Computed values

Within DFT-r2SCAN, Cu (fcc) sigma-9 (221)[11̄0] symmetric tilt boundary containing Pd (Cu substitutional site, 1.6 Å off the boundary plane, 1 solute/0.77 nm²) (remark: this method missed its lab check) is found to have a segregation energy relative to a substitutional site in bulk Cu (negative = favorable segregation) of -0.11 eV.